Computed values

Within r2SCAN, cubic CeIrSi (space group P213) is found to have a root-mean-square Fermi speed ⟨v_F²⟩^(1/2) of 2.19 10⁵ m/s, a ħω_p,a of 1.75 eV, a plasma frequency ωp along b of 1.75 eV and an ωp,c of 1.75 eV.
Within r2SCAN, a (021)-oriented orthorhombic Sr3Ag2In3 surface (space group Cmcm) is found to have a specific surface energy of 0.64 J/m^2.
a (01-12)-oriented rhombohedral CdPtF6 surface (space group R-3) was studied in r2SCAN, where its ionization energy equals 8.51 eV.
Within r²SCAN+rVV10, a (001)-oriented monoclinic ErBiCl6 surface (space group C2) (remark: 4f levels left out) is found to have an ionization energy of 8.01 eV.
Within G0W0 with spin-orbit coupling, monoclinic Zn8SbP7Se8S16 (space group Cm) is found to have a calculated bandgap of 2.38 eV.
orthorhombic TaNb2O7F (space group Cmm2) (no spin) was studied in HSE06, where its E_f equals -2.88 eV atom⁻¹.
The F interstitial in gamma-Nb4N3 was studied in r2SCAN, where its F binding energy (one added atom) equals 1.17 eV, its effective volume of one added fluorine atom equals 8.2 Å³ and its F-induced change in net cell magnetic moment (one atom added) equals 0.00 μ_B.
a (103)-oriented tetragonal LaIr2Ge2 surface (space group P4/nmm) was studied in r²SCAN+rVV10, where its specific surface energy equals 1.65 J/m^2.
rhombohedral K2SrNb6Cl18 (space group R-3) was studied in HSE06, where its calculated direct gap Eg^dir equals 1.64 eV, its calculated Eg (with SOC) equals 1.62 eV, its calculated density equals 3.33 g/cm3 and its energy above the lowest-energy combination of other phases equals -6 meV/atom.
Within HSE06, tetragonal ZrMoO4 (space group I41/amd) is found to have a calculated direct gap Eg^dir of 3.22 eV and a calculated Eg (with SOC) of 3.12 eV.
orthorhombic Cu4SnGe (space group Cmcm) was studied in r2SCAN, where its incompressibility equals 119 GPa.
Within the study of adsorption in HSE06+D4 (starting from r²SCAN+rVV10's structures), a (102)-oriented tetragonal CdZnTe2 surface (space group I-42d) is found to have a ΔE_ads of O (HSE06-D4) of 2.00 eV, a ΔE_ads of S (HSE06-D4) of 0.57 eV and a HSE06+D4 adsorption energy difference (O minus S) of 1.43 eV.
Within r²SCAN+D4, GeSiSe3 (space group P21/c) is found to have an interlayer sliding barrier of 3.59 meV/Å^2.
Within r2SCAN, orthorhombic LiCaSb (space group Pnma) is found to have an E_f of -1.11 eV atom⁻¹.
monoclinic YFeAl4 (space group P21/m) was studied in r2SCAN, where its site magnetic moment (max.) equals 1.86 μ_B, its magnetization equals 0.00 T, its magnitude of the spin polarization at the Fermi level equals 0.00 % and its energy of the lowest non-ferromagnetic order relative to the ferromagnetic state equals -104 meV per magnetic atom.
Within r2SCAN, a (131)-oriented monoclinic Ta2VC3 surface (space group C2/m) is found to have an adsorption energy E_ads of O at the r2SCAN level of -0.399 eV.
Interstitial Zn in Al3O3N (space group R-3m) was studied in r2SCAN (remark: with the framework broken), where its Zn binding energy (one added atom) equals -8.59 eV.
Within r²SCANh, BiIn31O48 (space group R3) is found to have a net magnetization of 0.00 μB/atom.
trigonal IrPt2 (space group P-3m1) was studied in r2SCAN, where its shear modulus G equals 105 GPa and its Young's modulus E equals 283 GPa.
Rb2LiGaF6 (space group R-3m) was studied in G0W0@r²SCAN, where its bandgap calculated with G0W0 equals 11.56 eV.
Cd15Be8PdO24 (space group P1) was studied in r2SCAN, where its calculated density equals 6.50 g/cm3, its energy above the lowest-energy combination of other phases equals 104 meV/atom and its cohesive energy (E_coh) equals 4.17 eV atom⁻¹.
rhombohedral Hf3Al4C6 (space group R-3m) was studied in r2SCAN, where its shear modulus G equals 151 GPa and its Young's modulus E equals 363 GPa.
monoclinic BaPd2S4 (space group P21/m) was studied in r²SCAN+rVV10, where its calculated density equals 5.16 g/cm3, its energy above the lowest-energy combination of other phases equals -19 meV/atom and its cohesive energy (E_coh) equals 4.34 eV atom⁻¹.
a (10-1)-oriented monoclinic double perovskite Sr2SmNbO6 surface was studied in r2SCAN (remark: about 1.2 eV less on a face of like energy; 4f levels left out), where its semi-local DFT electron affinity (EA) equals 2.07 eV and its IE (semilocal DFT) equals 5.88 eV.